Simulation summary

When an ordered monolayer of the thiol C2H6S (R-SH → RS* + H*, R = ethyl, H* on a surface anion) on bare (101)-oriented anatase TiO2 substrate is calculated with optB88-vdW on rev-vdW-DF2 geometries (remark: not checked against measurements; a small difference, which magnifies errors; at one density or more, protons moved, so the layer isn't quite the equation's product), the reaction energy per added molecule (on going from 2.58 to 3.45 per nm², negative if favourable) is -1.0 eV and the reaction energy per added molecule (on going from 3.45 to 5.17 per nm², negative if favourable) is -0.9 eV.
We ran rev-vdW-DF2 on an ordered monolayer of the sulfonic acid C6H6O3S (R-SO3H → RSO3* + H*, R = phenyl, H* on a surface anion) on pristine (-111) facet of monoclinic-phase HfO2 (remark: not checked against measurements; a small difference, which magnifies errors) and found that its reaction energy per added molecule (on going from 2.29 to 4.58 per nm², negative if favourable) is -1.6 eV.